PBE+D3 run on cubic Cu12Sb4S13 (No. 217) finished: magnetic moment = 0.00 Bohr magnetons per atom
rev-vdW-DF2 run on D022 VAl3 (I4/mmm) finished: magnetic moment = 0.00 Bohr magnetons per atom